DFT results

Compound	Symmetry	Functional	Result
GaHf2Te4	C2/m	r2SCAN+rVV10	spectral width of the hyperbolic regime 0.17 eV; mean imaginary part of the interband dielectric function from 800 to 2500 nm 5.6
SrZn3Ga	I4mm	r2SCAN meta-GGA	G 31.0 GPa; Young modulus 79.0 GPa; ν 0.27; crystallographic density Dx 5.85 g cm⁻³; bulk modulus under hydrostatic loading 58.5 GPa; AU 0.57
C8H20I4N2O2Pb	C2/c	r2SCAN shifted to the HSE06 gap with spin–orbit coupling	real part of the refractive index for E ∥ c at 589 nm 2.08; b-axis refractive index at 589 nm 2.13; index of refraction for 589 nm light polarized perpendicular to the bc-plane 2.19
NbFe4Ga	F-43m	r2SCAN meta-GGA	plasma frequency ωp 2.71 eV; RMS Fermi velocity 3.00 ×10⁵ m/s; product of resistivity and mean free path 21.8 ×10⁻¹⁶ Ω m²; transport spin polarisation 21 %